## TiO2-II [Pbcn], (001) surface, 4.9 Å film
PBEsol results
average nearest-neighbour interatomic distance: 1.802 angstrom
slab thickness between the outermost nuclei: 3.977 angstrom
closest atom–atom distance: 1.796 angstrom